crystal; symmetry; system; theory; remark; result
tetragonal HfNi₇As₂(100) surface; No. 139; 7.4 Å film; r2SCAN+SOC; -; DOS near E_F (about ±0.2 eV) 0.737 states/eV per atom
rhombohedral Cr₂ZnC(112̄0) surface; No. 166; 7.0 Å film; DFT-PBEsol; -; "DOS near E_F (about ±0.2 eV) 0.847 states/eV per atom; degree of spin polarisation around E_F 25.60 %; maximum spin magnetic moment on a single atom 2.313 μ_B"
rhombohedral BaRhCu₂(112̄0) surface; No. 166; 4.3 Å film; r2SCAN+SOC; -; DOS near E_F (about ±0.2 eV) 0.596 states/eV per atom
Hf3CoGa3; C2/m; (001) surface, 12.4 Å film; DFT-HSE06; -; DOS near E_F (about ±0.2 eV) 0.533 states/eV per atom
tetragonal ScRu₄Sn₃(100) surface; No. 139; 11.2 Å film; DFT-r2SCAN; -; DOS near E_F (about ±0.2 eV) 0.495 states/eV per atom
tetragonal CaPt₂AlSi(100) surface; No. 129; 16.5 Å film; DFT-r2SCAN; -; DOS near E_F (about ±0.2 eV) 0.483 states/eV per atom
TaMo₂C; -; (112̄0) surface slab, about 8 Å thick (on the ordered crystal's own axes), with V for the outermost Mo; DFT-r2SCAN; -; "DOS near E_F (about ±0.2 eV) 0.764 states/eV per atom; degree of spin polarisation around E_F 12.72 %; maximum spin magnetic moment on a single atom 1.110 μ_B"
orthorhombic Pd₆CuAl₂(001) surface; No. 69; 18.2 Å film; DFT-PBEsol; -; DOS near E_F (about ±0.2 eV) 0.310 states/eV per atom
tetragonal Ta₂AuAl(110) surface; No. 99; 8.0 Å film; HSEsol; -; DOS near E_F (about ±0.2 eV) 0.495 states/eV per atom
TiCo₂Al; -; (100) surface slab, about 9 Å thick (on the ordered crystal's own axes); vdW-DF-C09; doubtful: the cells may be in different spin or electronic states, so their differences needn't come from the stated change; DOS near E_F (about ±0.2 eV) 0.986 states/eV per atom
hexagonal MnMoP₂(112̄0) surface; No. 194; 6.4 Å film; DFT-r2SCAN; doubtful: the cell isn't fully relaxed; "DOS near E_F (about ±0.2 eV) 0.422 states/eV per atom; degree of spin polarisation around E_F -9.59 %; maximum spin magnetic moment on a single atom 3.678 μ_B"
hexagonal Zr₄C₂SbS; No. 187; -; vdW-DF2; -; DOS near E_F (about ±0.2 eV) 0.390 states/eV per atom
tetragonal TaW₄Ir₅(110) surface; No. 123; 7.8 Å film; r2SCAN+rVV10; -; DOS near E_F (about ±0.2 eV) 0.870 states/eV per atom
hexagonal Ni₃InBi(112̄0) surface; No. 187; 8.5 Å film; DFT (LDA); -; DOS near E_F (about ±0.2 eV) 0.715 states/eV per atom
Ta4CS5; C2/m; (100) surface, 7.3 Å film; DFT-PBEsol; -; DOS near E_F (about ±0.2 eV) 0.280 states/eV per atom
orthorhombic Pd₂B(010) surface; No. 58; 7.6 Å film; optB88-vdW; doubtful; DOS near E_F (about ±0.2 eV) 0.315 states/eV per atom
tetragonal MgLa₂P₂(101) surface; No. 127; 10.6 Å film; optB86b-vdW; -; DOS near E_F (about ±0.2 eV) 0.399 states/eV per atom
Ca2AgGaN; P21/m; (010) surface, 5.4 Å film; r2SCAN+SOC; -; DOS near E_F (about ±0.2 eV) 0.361 states/eV per atom
orthorhombic Sr₃Al₂Si₂(010) surface; No. 71; 11.9 Å film; HSEsol; -; DOS near E_F (about ±0.2 eV) 0.335 states/eV per atom
monoclinic Zr₂Nb₂C₃; No. 12; -; MS-PBEl; -; DOS near E_F (about ±0.2 eV) 0.303 states/eV per atom
tetragonal CoAl₃(100) surface; No. 136; 6.2 Å film; DFT (LDA); -; DOS near E_F (about ±0.2 eV) 0.693 states/eV per atom
orthorhombic WNiSi(001) surface; No. 62; 3.5 Å film; r2SCAN+rVV10; -; DOS near E_F (about ±0.2 eV) 0.698 states/eV per atom
tetragonal La₄YSn₃(101) surface; No. 140; 5.6 Å film; DFT-r2SCAN; -; DOS near E_F (about ±0.2 eV) 0.941 states/eV per atom
monoclinic Hf₂CuGe₂; No. 12; -; TASK; -; DOS near E_F (about ±0.2 eV) 0.342 states/eV per atom
monoclinic Ag₂GaS₃(010) surface; No. 9; 12.0 Å film; HISS; -; DOS near E_F (about ±0.2 eV) 0.500 states/eV per atom
monoclinic Ni₃Si₄(010) surface; No. 12; 5.4 Å film; DFT-HSE06; -; DOS near E_F (about ±0.2 eV) 0.232 states/eV per atom
InNiBi; F-43m; (110) surface, 6.7 Å film; optPBE-vdW; -; DOS near E_F (about ±0.2 eV) 0.678 states/eV per atom
BaPdNiGa; R3m; (11-20) surface, 8.6 Å film; DFT-PBEsol; -; DOS near E_F (about ±0.2 eV) 0.562 states/eV per atom
hexagonal Ir₂B₃(101̄0) surface; No. 194; 5.4 Å film; HSE12; -; DOS near E_F (about ±0.2 eV) 0.086 states/eV per atom
tetragonal NpRu₂Si₂(100) surface; No. 139; 4.1 Å film; DFT (LDA); -; "DOS near E_F (about ±0.2 eV) 2.267 states/eV per atom; degree of spin polarisation around E_F 73.32 %"
tetragonal Co₂Pt₃Cu(101) surface; No. 123; 10.4 Å film; DFT-r2SCAN; -; "DOS near E_F (about ±0.2 eV) 0.715 states/eV per atom; degree of spin polarisation around E_F -51.63 %; maximum spin magnetic moment on a single atom 2.178 μ_B"
Zr2TiRh3; Immm; -; SG4; -; DOS near E_F (about ±0.2 eV) 0.494 states/eV per atom